Simulation summary

[r2SCAN+D4] orthorhombic LaLuAg2Cu2Zn6 in Imm2: volume = 17 A^3/atom
[HSE] rhombohedral IrPt in R-3m (remark: without LO-TO splitting): top zone-centre optical mode = 206 cm-1
[vdW-DF3-opt2] tetragonal RbNaS in P4/nmm, in the CsNaS lattice: theoretical smallest direct gap = 2.064 eV
[r²SCAN] NiSnF6 in R-3, at 10 GPa: theoretical band gap E_g = 3.3 eV
[GGA-PBEsol] tetragonal Cs4CuAg3Po4 in I-42m: highest zone-center phonon frequency of the computed cell = 103.9 cm-1
[TASK] tetragonal Zn4As2IBr in I-4: directionally averaged hole effective mass (harmonic mean) = 0.649 m0
[PET-OMAD-S (machine-learned potential)] monoclinic Ag2Al2SSe3 in C2, ε_[100] = +3.6%, uniaxial: strain energy = 4.021 meV atom⁻¹, tension-positive uniaxial stress = 1.621 GPa
[r²SCAN] monoclinic Rb2LiAgThO4 in Cm (remark: without LO-TO splitting): top zone-centre optical mode = 611 cm-1
[MS-B86bl] hexagonal CaCdNH in P6_3mc: directionally averaged hole effective mass (harmonic mean) = 0.905 m0
[HSE] ScZrN2 in P4/mmm, -1.5% uniaxial strain along [110]: theoretical band gap E_g = 0.0 eV
[r²SCAN] orthorhombic Sc3Hf2AlRh6 in Immm, (010) plane strained biaxially by -2.4%: maximum first-shell Al–neighbour separation r_max = 2.777 angstrom, strain along the (010) plane normal = 4.893 %
[r²SCAN] Cd2Pb2SeS3 in C2, on the lattice of Cd2Hg2SeS3: theoretical smallest direct gap = 1.097 eV